Computed values

1. FeCl2 (P42/mnm, tetragonal), (100)-oriented surface, 8.9-Å-thick slab: DFT-LDA (remark: not the ground state) density of states within about 0.2 eV of the Fermi level 1.092 states/eV per atom, spin polarisation near the Fermi level -99.99 %, largest spin moment on one atom 3.541 μB
2. Hf3ZrNb4N8 (P-6m2, hexagonal), point defect O_N (next to 3 Hf and 3 Nb), site fraction 1/16: DFT (PBE) density of states within about 0.4 eV of the Fermi level 0.358 states/eV per atom
3. Ge (P43212), (001) surface, 9.0 Å film, hydrogen-capped: DFT (PBE) distance between the film's outermost nuclei other than H 7.461 Å, shortest distance between two atoms other than H 2.443 Å
4. Cd4ZnSe3S2 (Cm, monoclinic): Stillinger-Weber (force field) volume 25.4 Å³ per atom
5. Sc2GaBi3 (P-6m2, hexagonal), neutral point defect Va_Bi (7-fold site), supercell size: 24 atoms: WC density of states within about 0.4 eV of the Fermi level 0.594 states/eV per atom
6. Mo3SeS5 (Cm), sheet, 1 layer: SCAN (remark: doubtful) ionization energy 5.88 eV
7. WMo3SeTe7 (P3m1, trigonal), neutral point defect Va_Te (site 1 of 7), 36-site supercell, all Δμ = 0 relative to the elemental phases: r2SCAN meta-GGA (remark: doubtful: it includes the strain energy of another functional's geometry) formation energy 1.75 eV
8. VCoSi (F-43m), (110) surface, 9.6 Å film: DFT (PBE) work function 4.43 eV
9. CaCd2As2 (P-3m1, trigonal), neutral point defect Va_Ca, 30-site supercell, all Δμ = 0 relative to the elemental phases: DFT (PBE) (remark: doubtful) formation energy 3.72 eV
10. CdCl2 (R-3m, rhombohedral), two-dimensional structure, 2-layer: PBE+D3(BJ) mean distance to the nearest neighbour 2.656 Å, height between the outermost atoms 8.822 Å, mean spacing of the layers 5.904 Å
11. ordered GaSe0.5S0.5 (R3m, rhombohedral), two-dimensional structure, 2-layer: r²SCAN+D3(BJ) (remark: doubtful) electron affinity 4.06 eV
12. ordered In0.6Al0.4As (R3m, rhombohedral), (11-20)-oriented surface, 4.2-Å-thick slab: DFT-LDA electron affinity 3.72 eV